First-principles data

r²SCAN run on AlCrVSe4 (Pmc21) finished: D_calc = 4.78 g/cm3, energy relative to competing phases = 48 meV per atom, cohesive energy of the solid = 4.06 eV atom⁻¹
r²SCAN run on orthorhombic Cs2Zn3SiP4 (C222) finished: D_calc = 4.27 g/cm3, energy relative to competing phases = -4 meV per atom, cohesive energy of the solid = 2.89 eV atom⁻¹
r²SCAN+rVV10 run on CuInSnSe4 (I-4) finished: D_calc = 5.52 g/cm3, energy relative to competing phases = 14 meV per atom, cohesive energy of the solid = 3.49 eV atom⁻¹ [observed: CuInSnSe4 (tetragonal): density 5.58 g/cm³ (calculated from X-ray cell)]
r²SCAN run on Cs2NiSb2 (Pnma) finished: D_calc = 4.68 g/cm3, energy relative to competing phases = 63 meV per atom, cohesive energy of the solid = 2.65 eV atom⁻¹
PBEsol run on florenskyite (TiFeP) finished: D_calc = 6.27 g/cm3, density of states at the Fermi energy = 0.88 per eV per atom
r²SCAN run on hexagonal NiWN2 (P63/mmc) finished: D_calc = 11.81 g/cm3, cohesive energy of the solid = 5.81 eV atom⁻¹, density of states at the Fermi energy = 0.017 per eV per atom
r²SCAN run on La2BeNiO6 (Fm-3m) finished: D_calc = 7.05 g/cm3, energy relative to competing phases = 98 meV per atom, cohesive energy of the solid = 6.02 eV atom⁻¹
r²SCAN+U run on monoclinic NaFeCr2O8 (C2/m) finished: D_calc = 3.22 g/cm3, energy relative to competing phases = -27 meV per atom
r²SCAN+U run on triclinic MnWO3F3 (P1) finished: D_calc = 5.45 g/cm3
PBE run on orthorhombic indium monosulfide (Pnnm) finished: D_calc = 4.67 g/cm3, energy relative to competing phases = 21 meV per atom, cohesive energy of the solid = 3.20 eV atom⁻¹ [observed: density 5.18 g/cm³]
PBE run on cubic Laves phase NpOs2 finished: D_calc = 19.17 g/cm3, energy relative to competing phases = 33 meV per atom, cohesive energy of the solid = 7.30 eV atom⁻¹, density of states at the Fermi energy = 0.80 per eV per atom
PBE run on ScAu (Pm-3m) finished: D_calc = 10.17 g/cm3, energy relative to competing phases = -69 meV per atom, cohesive energy of the solid = 4.40 eV atom⁻¹, density of states at the Fermi energy = 0.74 per eV per atom
r²SCAN+U run on triclinic MnTaO4 (P-1) finished: D_calc = 7.51 g/cm3, energy relative to competing phases = -10 meV per atom
r²SCAN+rVV10 run on hexagonal Mn2CrTe3 (P63/mcm) finished: D_calc = 6.36 g/cm3, cohesive energy of the solid = 3.50 eV atom⁻¹, density of states at the Fermi energy = 0.19 per eV per atom
r²SCAN run on orthorhombic CaCr2Te4 (Imma) finished: D_calc = 5.44 g/cm3, cohesive energy of the solid = 3.39 eV atom⁻¹, density of states at the Fermi energy = 0.066 per eV per atom
r²SCAN run on tetragonal BaCu4Ge4 (I4/m), no spin finished: D_calc = 6.94 g/cm3, cohesive energy of the solid = 3.79 eV atom⁻¹, density of states at the Fermi energy = 0.292 per eV per atom
r²SCAN run on Co2SnSe4 (Pmn21) finished: D_calc = 5.23 g/cm3, energy relative to competing phases = 36 meV per atom, cohesive energy of the solid = 3.60 eV atom⁻¹
r²SCAN+D4 run on triclinic N2S5O6 (P1) finished: D_calc = 2.20 g/cm3, energy relative to competing phases = 264 meV per atom
r²SCAN run on orthorhombic La5Ni2Sn (Cmcm) finished: D_calc = 6.62 g/cm3, energy relative to competing phases = 92 meV per atom, cohesive energy of the solid = 4.38 eV atom⁻¹, density of states at the Fermi energy = 0.89 per eV per atom
r²SCAN+rVV10 run on rhombohedral TlLuO2 (R-3m) finished: D_calc = 10.38 g/cm3, cohesive energy of the solid = 5.82 eV atom⁻¹
r²SCAN+U run on monoclinic manganese(III) fluoride (C2/c) finished: D_calc = 3.66 g/cm3, energy relative to competing phases = -81 meV per atom [observed: density 3.701 g/cm³ (monoclinic, VF3 type, powder, 291 K, X-ray diffraction)]
r²SCAN run on tetragonal La2MgSi2 (P4/mbm) finished: D_calc = 4.66 g/cm3, energy relative to competing phases = -53 meV per atom, cohesive energy of the solid = 4.51 eV atom⁻¹, density of states at the Fermi energy = 0.37 per eV per atom
r²SCAN run on hexagonal Tm2AgGe3 (P6/mmm) finished: D_calc = 9.02 g/cm3, energy relative to competing phases = 151 meV per atom, density of states at the Fermi energy = 0.35 per eV per atom
PBE run on hexagonal TaBeB (P-62m) finished: D_calc = 10.74 g/cm3, energy relative to competing phases = 279 meV per atom, cohesive energy of the solid = 6.44 eV atom⁻¹, density of states at the Fermi energy = 0.22 per eV per atom